Simulation summary

DFT (r2SCAN) run on Ta3MnRu4 (space group Pmmm), (011) surface, ending in TaRu over TaRu and TaRu finished: work function φ = 4.10 eV
DFT (r2SCAN) run on Ba2Re6S11 (space group R-3c), (01-12) surface, ending in half a plane of S over BaS, from the bulk band edges finished: EA = 2.94 eV
DFT (r2SCAN) run on (101̄0) Co₃Fe₂Ge surface (space group P3̄m1), terminated by FeCo over FeCo finished: work function φ = 4.28 eV
r2SCAN with HSE06 band edges run on ordered Hf₀.₈₇₅Ti₀.₁₂₅O₂ (space group P1), Al replacing Ti finished: ZPL (e⁻ capture at q = 0) = 3.72 eV, lattice reorganization energy λ (e⁻ capture, initial q = 0) = 1.32 eV, ⟨ħω⟩ (e⁻ capture, initial q = 0) = 52 meV, HR factor S, lower limit (e⁻ capture, charge state 0) = 25.3, classical electron capture barrier ΔE_b (initial charge 0) = 1.09 eV, photoluminescence peak energy for radiative recombination of a conduction-band electron with the defect in charge state 0 = 2.40 eV